Calculated properties

formula & symmetry & functional & result \\
\hline
Mg$_2$SnSiP$_4$ & I-4 & DFT-HSE06 & computed E$_g$ 2.34 eV \\
Sr$_3$Ru$_4$O$_{12}$ & I4/mmm & DFT-r2SCAN & bulk elastic modulus 174 GPa \\
MnTiN$_2$ & R-3m & DFT-r2SCAN & shear modulus G 132 GPa; elastic modulus (E) 329 GPa \\
PaPdGa$_4$Sn & Pmm2 & DFT-r2SCAN & density ρ 8.93 g/cm3; E$_{compound}$ − E$_{competing}$ phases 50 meV per atom; cohesive energy E$_c$ 3.98 eV/atom; density of states at the Fermi energy 0.59 per eV per atom \\